Relaxed structures from a DFT study of these cases:
- C on O's site with added H near the interface of amorphous Al2O3 on amorphous InGaZn4O7
- C on O's site near the interface of amorphous Al2O3 on amorphous InGaZn4O7

They can include metastable forms and reference structures, such as a clean host or a free molecule. Learned potentials proposed many of the starting structures, and made any amorphous part.

A periodic cell (Al52CGa11HIn11O154Zn44, net moment 1 μB), relaxed in HSE06:
274
Lattice="11 0 0 0 11 0 0 0 25.5228" pbc="T T T"
Al 3.629 1.354 0.035
Zn 3.58 4.4 0.042
Zn 0.561 1.339 0.199
O 5.531 3.896 0.166
O 8.567 7.759 0.17
Al 10.7 4.586 0.34
Zn 2.235 6.995 0.391
Zn 10.522 7.91 0.426
Zn 5.096 8.639 0.375
Ga 6.653 0.501 0.501
O 7.009 9.732 0.573
In 7.581 5.822 0.667
O 3.211 8.852 0.779
Zn 8.627 2.294 1.423
O 3.002 5.615 1.424
O 6.019 7.2 1.417
O 3.964 1.869 1.691
O 10.437 1.55 1.832
O 6.877 1.363 2.105
O 7.776 3.98 2.063
O 10.875 4.476 2.121
O 0.879 7.6 2.085
In 7.752 8.447 2.108
In 5.723 3.196 2.264
Zn 4.469 6.521 2.377
O 8.67 6.585 2.55
Zn 1.37 5.697 2.574
Zn 2.369 8.908 2.626
Zn 10.736 10.888 2.81
O 9.537 9.356 2.938
Ga 3.055 0.958 3.039
O 1.686 10.689 3.009
Zn 0.34 2.788 3.155
O 4.878 4.874 3.307
Zn 10.488 7.687 3.528
In 8.941 4.821 3.64
O 3.796 7.905 3.618
O 6.953 9.568 3.631
O 4.408 0.006 3.818
Zn 6.312 0.633 3.844
O 2.183 2.447 3.789
O 5.537 2.535 4.357
O 1.963 5.452 4.442
Zn 5.28 8.936 4.439
In 3.445 3.852 4.631
Ga 8.637 9.993 4.586
O 10.206 3.38 4.684
O 10.266 0.143 4.785
Zn 5.75 5.718 4.839
O 0.916 8.353 4.846
O 9.969 6.282 5.021
Zn 2.606 7.303 5.074
O 7.665 0.407 5.346
O 7.577 5.016 5.278
Zn 0.969 10.286 5.285
O 6.341 7.366 5.567
Zn 4.261 0.485 5.696
In 0.39 4.816 5.731
O 8.924 8.6 5.755
Zn 9.415 1.548 5.912
Ga 8.112 6.848 5.914
O 4.643 4.631 6.084
O 2.416 0.23 6.187
In 6.442 3.214 6.179
O 5.05 9.737 6.192
In 10.731 7.897 6.586
O 1.813 3.587 6.666
O 3.248 7.711 6.842
Zn 6.615 10.792 6.894
O 5.372 1.448 7.004
Zn 1.526 1.665 7.014
O 8.181 2.448 7.128
Zn 5.344 8.133 7.241
O 0.559 6.139 7.425
O 0.743 9.477 7.393
Zn 2.811 9.585 7.41
O 10.702 1.476 7.564
O 8.743 6.896 7.727
Zn 4.686 5.106 7.973
O 6.251 4.024 8.191
Zn 2.33 6.775 8.228
O 6.744 9.599 8.408
Zn 9.697 2.845 8.536
Ga 1.968 3.829 8.523
O 5.602 6.742 8.539
Zn 4.231 1.17 8.556
Zn 0.038 10.819 8.579
Zn 6.992 2.345 8.796
O 2.555 2.109 8.865
Zn 7.305 5.595 8.866
O 3.844 10.285 8.915
Zn 10.238 5.696 8.961
O 3.115 5.112 9.111
In 8.307 8.495 9.147
O 0.402 3.99 9.431
O 8.789 4.433 9.357
O 9.532 10.087 9.642
O 5.682 1.357 9.902
O 2.351 7.722 9.85
O 8.568 1.994 10.05
Zn 5.715 10.235 10.068
O 1.177 10.937 10.173
O 10.454 7.08 10.294
O 7.534 7.059 10.412
Zn 5.522 7.279 10.393
In 2.848 9.592 10.671
Ga 8.615 0.333 10.804
In 2.119 1.668 10.935
Ga 8.417 3.602 11.131
Ga 1.1 7.226 11.066
Zn 3.473 5.058 11.224
O 4.771 8.854 11.245
O 6.597 3.837 11.332
Zn 10.822 9.913 11.306
O 7.25 10.281 11.287
Ga 5.399 2.404 11.388
O 3.703 3.134 11.444
Zn 0.385 4.38 11.396
Zn 8.97 6.92 11.738
O 3.324 0.262 11.877
O 9.569 4.881 11.861
O 4.921 6.15 11.923
O 1.199 8.783 12.031
O 9.868 0.347 12.131
O 1.709 5.739 12.055
O 0.75 2.639 12.156
O 9.375 8.603 12.677
O 8.496 2.456 12.831
Zn 6.375 5.229 12.777
O 5.661 1.359 12.955
Zn 4.731 7.859 12.98
Zn 7.735 9.574 13.009
Ga 10.239 1.9 13.097
Al 4.101 0.523 13.4
O 7.944 6.195 13.63
Zn 0.017 8.601 13.666
Zn 9.631 5.248 13.799
O 3.007 7.529 13.886
Al 1.976 6.075 14.014
Ga 7.125 2.077 14.051
Zn 1.626 2.676 14.144
O 6.372 8.387 14.108
Zn 4.388 3.362 14.15
O 2.728 4.446 14.247
O 0.188 6.679 14.192
O 3.324 1.75 14.308
C 6.324 3.876 14.322
O 0.267 1.222 14.406
O 10.538 3.723 14.402
O 4.216 9.993 14.372
O 7.221 10.754 14.596
H 7.155 4.224 14.947
O 1.238 9.608 14.861
Al 7.559 7.312 14.972
Al 2.858 8.904 14.964
Al 5.801 9.814 15.254
Al 0.376 10.991 15.573
O 7.902 1.867 15.838
O 9.047 7.805 15.858
Al 8.145 0.17 16.048
O 4.277 5.756 16.029
O 1.743 6.013 15.957
Al 0.125 6.749 16.013
O 9.721 10.401 15.976
Al 10.779 3.806 16.109
Al 2.886 4.521 16.154
O 6.744 6.436 16.241
O 1.504 3.268 16.268
O 4.652 3.337 16.262
Al 5.812 4.875 16.261
O 5.359 0.2 16.566
O 10.095 5.439 16.591
O 3.17 8.404 16.617
O 6.386 8.943 16.698
Al 9.724 8.952 16.995
O 0.905 0.566 17.066
Al 4.874 1.813 17.138
O 7.389 4.215 17.071
O 0.323 8.188 17.084
O 9.873 2.958 17.288
Al 1.633 2.016 17.538
Al 7.994 2.566 17.531
Al 3.515 6.538 17.452
Al 8.616 5.356 17.619
Al 6.44 7.481 17.8
O 7.745 10.966 17.778
O 3.305 1.544 17.939
O 3.03 4.777 17.939
Al 1.903 8.659 17.85
Al 6.08 10.257 17.992
O 6.203 2.337 18.24
O 5.063 6.514 18.429
O 7.808 6.617 18.572
O 2.437 7.228 18.665
O 9.503 9.431 18.692
O 2.209 10.053 18.843
O 1.121 2.946 18.945
O 8.821 1.896 19.081
Al 10.224 3.082 19.126
O 5.948 8.812 19.069
O 9.203 4.595 19.168
O 5.091 0.136 19.337
Al 8.948 0.138 19.258
Al 3.331 0.35 19.253
Al 2.517 4.199 19.496
Al 5.767 3.108 19.744
O 3.966 3.131 20.102
O 6.474 4.704 20.083
O 1.149 5.301 20.093
Al 5.207 5.936 20.098
Al 10.018 8.518 20.091
Al 8.188 5.646 20.188
O 0.742 8.419 20.169
O 10.682 0.253 20.279
Al 2.036 6.968 20.362
Al 1.19 10.155 20.436
O 9.33 7.02 20.491
O 3.584 5.594 20.647
Al 5.043 8.652 20.585
O 7.763 10.812 20.575
O 2.458 0.428 20.796
Al 6.113 0.354 20.875
O 10.554 3.022 20.957
O 3.322 8.345 20.997
O 5.908 2.075 21.163
O 5.868 7.17 21.195
Al 0.588 4.356 21.437
Al 10.758 1.423 21.684
O 9.537 9.202 21.669
O 5.31 9.993 21.668
Al 4.252 2.646 21.851
O 2.213 3.758 22.046
O 8.386 5.564 22.05
O 1.85 6.645 22.155
Al 9.04 7.309 22.214
Al 8.415 10.494 22.244
O 0.958 10.09 22.372
O 9.245 1.134 22.537
Al 3.297 5.341 22.518
Al 2.361 0.328 22.591
O 3.968 1.157 22.773
O 4.728 4.091 22.82
Al 2.993 8.072 22.765
O 1.081 1.626 22.94
O 6.847 0.33 23.002
O 10.801 4.814 22.97
O 7.64 7.951 23.014
Al 5.987 7.225 23.093
O 4.227 6.829 23.168
O 10.453 7.5 23.285
O 7.569 3.387 23.404
Al 8.971 4.588 23.354
Al 10.627 9.318 23.38
Al 5.077 10.571 23.391
O 3.269 9.852 23.489
Al 7.907 1.668 23.554
Al 0.837 6.36 23.666
Al 1.659 3.271 23.778
O 8.973 9.954 23.909
Al 6.054 4.225 24.004
O 2.287 5.092 24.087
O 5.76 8.872 24.093
O 6.551 5.885 24.216
O 1.953 7.873 24.229
Al 7.707 8.896 24.561
O 3.033 2.745 24.76
Al 2.13 9.579 25.008
O 5.056 0.417 25.082
O 0.407 3.166 25.103
O 9.087 4.742 25.131
O 0.31 9.542 25.087
O 8.021 1.48 25.275
O 0.353 6.153 25.425
O 2.184 0.331 25.486

A periodic cell (Al52CGa11HIn11O154Zn44, charge -1), relaxed in HSE06:
274
Lattice="11 0 0 0 11 0 0 0 25.5228" pbc="T T T"
Al 3.623 1.355 0.018
Zn 3.564 4.398 0.041
Zn 0.555 1.341 0.185
O 5.514 3.887 0.167
O 8.562 7.76 0.17
Al 10.69 4.589 0.333
Zn 2.232 6.992 0.381
Zn 10.517 7.913 0.439
Zn 5.087 8.639 0.368
Ga 6.65 0.5 0.497
O 7.007 9.732 0.566
In 7.575 5.823 0.669
O 3.203 8.852 0.773
Zn 8.622 2.293 1.427
O 2.989 5.616 1.424
O 6.005 7.202 1.414
O 3.953 1.866 1.678
O 10.433 1.55 1.822
O 6.869 1.36 2.102
O 7.768 3.976 2.061
O 10.863 4.476 2.115
O 0.865 7.602 2.095
In 7.745 8.447 2.099
In 5.714 3.192 2.258
Zn 4.458 6.521 2.376
O 8.643 6.579 2.544
Zn 1.353 5.702 2.571
Zn 2.363 8.91 2.617
Zn 10.74 10.885 2.798
O 9.533 9.361 2.916
Ga 3.045 0.957 3.028
O 1.682 10.692 2.966
Zn 0.329 2.786 3.148
O 4.863 4.869 3.296
Zn 10.478 7.701 3.548
In 8.932 4.819 3.638
O 3.783 7.908 3.613
O 6.943 9.581 3.608
O 4.393 0.009 3.815
Zn 6.294 0.639 3.847
O 2.174 2.446 3.776
O 5.543 2.539 4.345
O 1.952 5.455 4.436
Zn 5.286 8.924 4.426
In 3.426 3.851 4.628
Ga 8.623 10.005 4.561
O 10.196 3.373 4.677
O 10.254 0.148 4.769
Zn 5.745 5.7 4.83
O 0.894 8.351 4.869
O 9.965 6.268 5.004
Zn 2.588 7.31 5.07
O 7.659 0.413 5.338
O 7.573 5.015 5.278
Zn 0.918 10.272 5.327
O 6.326 7.36 5.536
Zn 4.241 0.449 5.701
In 0.379 4.814 5.725
O 8.919 8.588 5.689
Zn 9.407 1.547 5.915
Ga 8.094 6.854 5.9
O 4.63 4.626 6.07
O 2.395 0.203 6.182
In 6.436 3.194 6.179
O 5.092 9.739 6.172
O 1.808 3.575 6.638
In 10.688 7.885 6.61
O 3.235 7.728 6.833
Zn 6.625 10.808 6.91
O 5.348 1.442 6.985
Zn 1.528 1.652 7.01
O 8.171 2.433 7.134
Zn 5.337 8.152 7.228
O 0.553 6.131 7.418
O 0.692 9.486 7.399
Zn 2.751 9.572 7.44
O 10.703 1.475 7.559
O 8.769 6.946 7.701
Zn 4.686 5.112 7.953
O 6.252 4.035 8.159
Zn 2.315 6.779 8.214
O 6.766 9.605 8.418
Zn 9.698 2.848 8.531
Ga 1.962 3.815 8.498
O 5.614 6.746 8.493
Zn 4.229 1.151 8.552
Zn 0.042 10.84 8.62
O 2.548 2.097 8.842
Zn 6.995 2.394 8.842
Zn 7.302 5.6 8.874
O 3.827 10.27 8.893
Zn 10.246 5.708 8.986
O 3.099 5.115 9.061
In 8.341 8.513 9.182
O 8.797 4.451 9.327
O 0.405 3.993 9.416
O 9.537 10.122 9.663
O 2.325 7.744 9.824
O 5.689 1.323 9.886
O 8.586 2.014 10.048
Zn 5.748 10.246 10.085
O 1.189 10.945 10.206
O 10.427 7.125 10.287
Zn 5.519 7.325 10.329
O 7.528 7.068 10.402
In 2.862 9.602 10.683
Ga 8.626 0.365 10.835
In 2.141 1.674 10.948
Ga 8.434 3.63 11.134
O 6.59 3.795 11.148
Zn 3.392 5.061 11.147
Ga 1.081 7.255 11.06
O 4.791 8.874 11.229
O 7.276 10.29 11.316
Ga 5.399 2.365 11.38
O 3.714 3.145 11.365
Zn 0.397 4.393 11.389
Zn 10.809 9.925 11.368
O 3.434 0.298 11.833
O 9.593 4.902 11.841
O 4.828 6.192 11.78
Zn 8.92 6.946 11.8
O 1.696 5.765 12.04
O 1.24 8.799 12.039
O 9.896 0.425 12.134
O 0.783 2.669 12.157
Zn 6.052 5.045 12.601
O 9.457 8.699 12.615
O 8.517 2.535 12.82
O 5.731 1.435 13
Zn 4.764 7.844 12.961
Zn 7.772 9.575 13.042
Ga 10.258 1.967 13.114
Al 4.17 0.556 13.39
O 8.147 6.354 13.637
Zn 0.046 8.598 13.689
Zn 9.703 5.291 13.804
O 3.052 7.544 13.897
Ga 7.155 2.391 14.093
Al 2.033 6.098 14.07
O 6.34 8.318 14.121
O 3.34 1.783 14.236
Zn 1.655 2.714 14.153
Zn 4.431 3.396 14.155
H 7.179 4.771 14.214
C 6.303 4.109 14.31
O 2.74 4.47 14.272
O 0.268 6.705 14.259
O 4.237 10.017 14.346
O 0.294 1.262 14.407
O 10.558 3.739 14.401
O 7.253 10.599 14.648
O 1.264 9.64 14.846
Al 7.6 7.328 14.997
Al 2.884 8.94 14.951
Al 5.793 9.766 15.261
Al 0.41 0.024 15.564
O 7.885 1.861 15.796
O 9.033 7.89 15.905
Al 8.157 0.166 16.014
O 1.836 6.038 16.034
O 9.765 10.456 15.991
Al 10.781 3.81 16.116
Al 5.896 4.801 16.122
O 4.358 5.741 16.089
Al 0.204 6.736 16.079
Al 2.978 4.465 16.198
O 1.51 3.287 16.289
O 4.532 3.284 16.265
O 6.896 6.387 16.306
O 5.343 0.186 16.566
O 10.098 5.453 16.59
O 3.191 8.458 16.607
O 6.285 8.891 16.723
Al 9.764 9.004 17.002
O 0.955 0.563 17.062
Al 4.84 1.795 17.135
O 7.388 4.165 17.076
O 0.349 8.213 17.093
O 9.89 2.911 17.265
Al 7.995 2.549 17.512
Al 8.526 5.417 17.544
Al 3.512 6.516 17.46
Al 1.632 2.032 17.555
O 7.75 10.945 17.749
Al 6.431 7.474 17.833
Al 1.936 8.685 17.834
O 3.291 1.542 17.978
O 3.054 4.769 17.988
Al 6.072 10.243 17.978
O 6.185 2.305 18.229
O 5.027 6.593 18.492
O 7.783 6.622 18.631
O 2.425 7.244 18.657
O 9.529 9.446 18.708
O 2.198 10.053 18.869
O 1.108 2.953 18.965
O 8.812 1.894 19.071
Al 10.205 3.099 19.104
O 9.189 4.603 19.108
O 6.026 8.839 19.116
Al 8.945 0.139 19.247
O 5.076 0.117 19.335
Al 3.321 0.346 19.271
Al 2.516 4.199 19.531
Al 5.758 3.096 19.723
O 3.961 3.114 20.129
O 6.459 4.687 20.081
O 1.139 5.321 20.091
Al 5.203 5.928 20.11
Al 10.024 8.509 20.096
Al 8.2 5.634 20.166
O 0.744 8.423 20.211
O 10.684 0.266 20.294
Al 2.031 6.981 20.355
O 9.369 6.995 20.498
Al 1.181 10.16 20.453
Al 5.063 8.64 20.584
O 7.771 10.825 20.576
O 3.579 5.581 20.663
Al 6.109 0.336 20.841
O 2.458 0.422 20.819
O 10.517 3.048 20.955
O 3.338 8.335 20.999
O 5.92 2.056 21.151
O 5.865 7.156 21.219
Al 0.556 4.382 21.428
Al 10.747 1.449 21.677
O 9.523 9.197 21.668
O 5.321 9.99 21.67
Al 4.29 2.624 21.855
O 2.172 3.783 22.043
O 8.368 5.558 22.038
O 1.847 6.651 22.156
Al 9.036 7.302 22.209
Al 8.416 10.502 22.243
O 0.953 10.092 22.397
O 9.244 1.142 22.544
Al 3.281 5.336 22.516
Al 2.353 0.331 22.607
O 3.97 1.154 22.79
O 4.717 4.076 22.829
Al 2.996 8.066 22.762
O 1.071 1.636 22.934
O 6.852 0.322 23.023
O 10.78 4.83 22.971
O 7.641 7.935 23.024
Al 5.983 7.215 23.097
O 4.22 6.817 23.185
Al 8.953 4.593 23.349
O 10.444 7.503 23.29
O 7.556 3.385 23.408
Al 10.621 9.316 23.387
Al 5.081 10.567 23.387
O 3.273 9.844 23.487
Al 7.904 1.667 23.559
Al 0.827 6.365 23.663
Al 1.644 3.278 23.766
O 8.972 9.954 23.908
Al 6.043 4.22 24.01
O 2.275 5.095 24.092
O 5.759 8.865 24.091
O 6.545 5.876 24.224
O 1.945 7.874 24.227
Al 7.704 8.895 24.556
O 3.015 2.748 24.756
Al 2.124 9.576 24.997
O 5.052 0.411 25.084
O 0.393 3.169 25.095
O 9.076 4.745 25.128
O 0.303 9.539 25.097
O 8.021 1.482 25.279
O 2.177 0.334 25.45
O 0.345 6.157 25.427

A periodic cell (Al52Ga11In11O155Zn44), relaxed in r2SCAN:
273
Lattice="11 0 0 0 11 0 0 0 25.5228" pbc="T T T"
Al 3.594 1.347 0.039
Zn 3.529 4.376 0.084
Zn 0.523 1.329 0.213
O 5.476 3.867 0.182
O 8.54 7.738 0.206
Al 10.654 4.563 0.381
Zn 2.202 6.952 0.404
Zn 5.057 8.627 0.405
Ga 6.619 0.486 0.534
Zn 10.488 7.884 0.494
O 6.984 9.717 0.603
In 7.534 5.79 0.714
O 3.172 8.836 0.796
Zn 8.572 2.308 1.454
O 2.948 5.583 1.463
O 5.958 7.193 1.452
O 3.896 1.868 1.698
O 10.377 1.544 1.815
O 6.824 1.357 2.131
O 7.695 3.97 2.092
O 0.832 7.572 2.123
O 10.817 4.441 2.165
In 7.702 8.419 2.154
In 5.643 3.179 2.293
Zn 4.42 6.492 2.415
Zn 1.32 5.649 2.624
O 8.611 6.545 2.596
Zn 2.328 8.87 2.62
Zn 10.622 10.867 2.724
Ga 3.001 0.948 3.034
O 9.507 9.306 2.981
O 1.613 10.662 2.976
Zn 0.276 2.749 3.201
O 4.806 4.849 3.35
Zn 10.449 7.63 3.555
O 3.726 7.884 3.636
In 8.857 4.774 3.709
O 6.925 9.594 3.666
O 4.34 10.928 3.787
Zn 6.254 0.634 3.855
O 2.1 2.372 3.858
O 5.411 2.488 4.393
Zn 5.225 8.927 4.352
O 1.891 5.426 4.499
Ga 8.629 10.025 4.613
O 10.125 3.321 4.748
In 3.385 3.803 4.735
O 10.247 0.164 4.753
Zn 5.791 5.632 4.808
O 0.893 8.406 4.891
Zn 1.034 10.372 4.976
O 9.858 6.353 5.076
Zn 2.534 7.251 5.079
O 7.65 0.483 5.316
O 7.544 4.923 5.439
O 6.334 7.329 5.481
Zn 4.192 0.436 5.655
In 0.3 4.812 5.818
Zn 9.384 1.62 5.864
Ga 8.107 6.878 5.944
O 8.829 8.721 5.933
O 2.342 0.134 6.179
O 4.703 4.606 6.154
O 5.042 9.66 6.175
In 6.341 3.12 6.289
In 10.718 8.054 6.621
O 1.835 3.561 6.684
Zn 6.581 10.679 6.765
Zn 1.498 1.654 6.925
O 3.215 7.602 6.863
O 5.287 1.373 6.954
Zn 5.19 7.957 7.047
O 8.116 2.419 7.236
Zn 2.764 9.533 7.379
O 0.454 6.225 7.461
O 10.694 1.437 7.556
O 8.564 6.906 7.833
O 0.838 9.258 7.841
Zn 4.551 5.281 7.933
Zn 2.135 6.867 8.295
Zn 4.174 1.06 8.505
Zn 9.751 2.883 8.493
O 5.734 6.822 8.515
Zn 7.28 1.366 8.642
Ga 1.941 3.769 8.567
O 5.87 3.996 8.624
Zn 7.239 5.469 8.591
O 7.108 10.333 8.581
Zn 0.135 10.867 8.633
O 3.881 10.172 8.826
O 2.595 2.102 8.98
Zn 10.222 5.756 8.969
O 3.005 5.171 9.065
In 8.255 8.65 9.063
O 8.743 4.492 9.242
O 0.347 4.014 9.443
O 5.685 1.482 9.777
O 9.625 10.091 9.786
O 2.47 7.559 10.046
O 8.741 1.949 10.083
Ga 5.419 3.225 10.28
Zn 5.639 7.428 10.328
O 1.332 10.995 10.258
O 10.445 7.01 10.453
In 2.925 9.533 10.582
Zn 5.549 10.67 10.58
Ga 8.703 0.316 10.923
Ga 8.44 3.612 10.914
O 7.592 7.733 10.869
In 2.319 1.698 11.143
Zn 3.379 5.351 11.055
Ga 1.091 7.197 11.195
Zn 0.013 9.95 11.219
O 3.844 3.395 11.295
O 4.891 8.905 11.287
O 6.721 3.942 11.364
Zn 0.342 4.349 11.454
O 3.778 0.204 11.62
O 7.16 10.749 11.623
O 4.941 6.242 11.761
O 9.494 4.759 11.896
Zn 9.052 6.747 11.851
O 0.613 2.55 12.082
O 1.696 5.697 12.143
O 1.178 8.773 12.116
O 9.889 0.039 12.307
Zn 7.514 9.141 12.487
Zn 6.462 5.45 12.577
O 8.569 2.371 13.037
Zn 4.792 7.848 12.973
Ga 10.271 1.65 13.058
Al 4.098 0.493 13.336
Zn 4.206 3.203 13.344
O 9.158 8.301 13.29
O 5.475 1.546 13.469
O 2.837 1.69 13.496
O 7.925 5.999 13.719
Zn 8.968 4.329 13.821
Zn 0.039 8.64 13.751
O 3.139 7.533 13.899
O 5.677 4.376 14.027
Al 2.108 6.072 14.027
Ga 7.16 1.683 14.108
O 6.464 8.354 14.091
Zn 1.437 2.847 14.162
O 2.855 4.438 14.246
O 0.506 6.864 14.405
O 4.247 10.016 14.365
O 10.723 4.021 14.469
Al 8.077 7.555 14.531
O 0.097 1.343 14.607
O 6.855 3.625 14.552
O 7.25 10.76 14.72
O 1.312 9.737 14.825
Al 2.89 8.936 14.95
Al 5.837 9.779 15.274
Al 0.363 10.997 15.632
O 7.971 1.858 15.927
Al 5.899 4.426 15.946
O 9.742 10.273 16.001
Al 8.22 0.156 16.141
O 4.598 3.128 16.08
Al 3.158 4.361 16.128
O 2.133 5.982 16.088
O 8.774 7.647 16.143
Al 10.913 3.923 16.173
O 4.693 5.684 16.181
Al 0.525 6.707 16.152
O 1.61 3.257 16.274
O 5.34 0.171 16.607
O 3.192 8.448 16.602
O 10.386 5.548 16.801
O 6.2 8.834 16.767
O 7.507 4.449 16.871
Al 9.715 8.839 17.046
O 0.876 0.556 17.144
O 0.384 8.217 17.085
Al 4.885 1.781 17.157
O 9.921 3.069 17.27
Al 3.571 6.449 17.434
Al 8.073 2.735 17.487
Al 1.645 2.008 17.554
Al 8.754 5.515 17.578
O 7.734 10.867 17.817
Al 1.976 8.671 17.868
O 3.308 1.539 17.955
O 3.22 4.668 17.967
Al 6.047 10.287 18.026
Al 6.376 7.648 18.07
O 6.236 2.509 18.153
O 7.738 6.641 18.502
O 4.992 6.705 18.583
O 2.413 7.168 18.627
O 9.522 9.403 18.718
O 1.129 2.954 18.945
O 2.268 10.039 18.896
O 8.854 1.892 18.994
Al 10.237 3.106 19.116
O 9.136 4.6 19.132
O 6.026 8.95 19.24
Al 8.954 0.131 19.259
O 5.118 0.252 19.348
Al 3.34 0.387 19.307
Al 2.535 4.181 19.504
Al 5.747 3.115 19.732
O 3.952 3.082 20.134
O 6.435 4.723 20.078
O 1.123 5.288 20.067
Al 10.009 8.504 20.125
Al 8.126 5.618 20.189
Al 5.156 5.938 20.157
O 0.735 8.4 20.185
O 10.678 0.248 20.301
Al 2.011 6.949 20.349
O 9.245 7.021 20.47
Al 1.19 10.143 20.464
O 7.785 10.848 20.599
O 3.54 5.559 20.67
Al 5.014 8.643 20.662
O 2.441 0.434 20.836
Al 6.132 0.367 20.921
O 10.525 3.034 20.944
O 3.292 8.321 21.013
O 5.942 2.102 21.17
O 5.847 7.16 21.247
Al 0.561 4.371 21.441
Al 10.735 1.439 21.694
O 9.514 9.187 21.691
O 5.265 10.02 21.686
Al 4.279 2.626 21.877
O 8.352 5.541 22.048
O 2.164 3.766 22.063
O 1.805 6.626 22.16
Al 8.993 7.29 22.221
Al 8.415 10.5 22.268
O 0.945 10.057 22.402
Al 3.254 5.323 22.549
Al 2.338 0.323 22.631
O 9.233 1.146 22.566
O 3.964 1.147 22.798
O 4.702 4.09 22.829
Al 2.94 8.057 22.786
O 6.826 0.33 23.002
O 1.052 1.619 22.952
O 10.76 4.805 22.976
Al 5.951 7.213 23.147
O 7.612 7.931 23.051
O 4.184 6.82 23.19
O 10.412 7.477 23.29
O 7.526 3.381 23.418
Al 8.933 4.577 23.374
Al 10.601 9.294 23.416
Al 5.048 10.56 23.421
O 3.243 9.833 23.51
Al 7.883 1.667 23.583
Al 0.789 6.342 23.688
Al 1.619 3.264 23.792
O 8.95 9.947 23.932
Al 6.014 4.212 24.034
O 2.248 5.087 24.116
O 5.727 8.866 24.118
O 6.513 5.872 24.248
O 1.906 7.853 24.252
Al 7.692 8.882 24.597
O 3.01 2.738 24.751
Al 2.091 9.56 25.031
O 5.024 0.401 25.105
O 0.376 3.159 25.12
O 0.27 9.517 25.129
O 9.048 4.717 25.153
O 7.985 1.47 25.302
O 2.146 0.323 25.468
O 0.308 6.133 25.451
